Calculated properties

Within r²SCAN+rVV10, HF adsorbed on fluorinated monoclinic HfO2(001), with 7.6 bridging F per nm² (coverage 0.95 per nm², reacted: split into F (on Hf) and H (on O), 1 F-H bond opened) (remark: one of several forms of this termination; the surface is metastable, as it has a lower form) is found to have a d_min(F_ads-Hf_surf) of 1.92 Å and a d_min(H_ads-O_surf) of 0.96 Å.